Nb5Se4 (I4/m)
functional: LDA
density of states within about 0.4 eV of the Fermi level: 0.566 states/eV per atom

monoclinic PtS2Cl2 (C2/m, No. 12), 2D sheet, layer number N = 1
functional: SevenNet-l3i5+D3(BJ) (machine-learned potential)
formation energy: -0.46 eV per atom

trigonal AlAu6La2 (P-3m1, No. 164)
functional: HSE06
remark: doubtful: it includes the strain energy of another functional's geometry
formation energy: -0.69 eV per atom

ScTiCu4Al2 (P4/mmm), neutral Cu vacancy, 32-atom cell
functional: r2SCAN
mean outward shift of the defect site's first shell of neighbours: -0.026 Å
largest shift of a host atom: 0.141 Å

monoclinic InCuMg4 (C2/c, No. 15)
functional: GAM
remark: doubtful: it includes the strain energy of another functional's geometry
formation energy: 0.08 eV per atom

monoclinic SnCu2Te3 (Cm, No. 8), tellurium-site iodine (next to 3 Cu and 1 Sn), 1/15 substitution
functional: r2SCAN
density of states within about 0.4 eV of the Fermi level: 0.246 states/eV per atom

orthorhombic In7P6As (Imm2, No. 44), indium-site silicon (site 3 of 4), 1/14 substitution
functional: HSE06
remark: doubtful
substitution energy: 1.51 eV

tetragonal CuAg2SbTe4(100) surface (I-42m, No. 121), 6.2 Å slab
functional: r2SCAN
work function: 5.14 eV

orthorhombic ordered AlP0.6Sb0.4(100) surface (Imm2, No. 44), 4.1 Å slab
functional: LDA
calculated band gap: 1.91 eV

rhombohedral Cu4AgPt2(11-20) surface (R3m, No. 160), 5.4 Å slab
functional: r2SCAN+D3(BJ)
calculated band gap: 0.00 eV

tetragonal In3PtBa(100) surface (P4/nmm, No. 129), 4.8 Å slab
functional: vdW-DF3-opt1
work function: 3.28 eV

AlCr4V, (101) thin film, thickness ≈ 8 Å
functional: PBEsol
density of states within about 0.2 eV of the Fermi level: 0.974 states/eV per atom
largest spin moment on one atom: 0.000 μB